Computed values

According to r2SCAN, P$_{Ge}$ in ilmenite-type zinc metagermanate (substitution level 1/8) has a substitution energy of 1.60 eV.

According to rev-vdW-DF2, Sb$_{Te}$ in orthorhombic MoSe$_6$Te$_2$W$_3$ in Pmm2 (substitution level 1/4) (remark: doubtful: the cell isn't fully relaxed) has a substitution energy of 1.23 eV.

According to LDA, Au$_{Cd}$ in tetragonal CdKNaS$_4$Sn in I$\bar{4}$ (substitution level 1/4) (remark: doubtful: it includes the strain energy of another functional's geometry) has a substitution energy of 1.58 eV.

At the LDA level, Zr$_{Hf}$ in monoclinic C$_2$HfNb$_2$ in C2/m (substitution level 1/7) (remark: doubtful: it includes the strain energy of another functional's geometry) shows a substitution energy of 0.06 eV.